First-principles data

| crystal | method | remark | transition-state energy relative to the adsorbed reactant [eV] |
|---|---|---|---|
| elementary step CCHCHCCC* + * → CCHCHCC* + C* on Ru(10-11) | r2SCAN+rVV10//rev-vdW-DF2 | the same calculation in rev-vdW-DF2 missed its lab check | 1.17 |
| CH<sub>3</sub>CO* dissociation into CH<sub>3</sub>* and CO* on Mo(111) | optB88-vdW//rev-vdW-DF2 | the same calculation in rev-vdW-DF2 missed its lab check | 0.71 |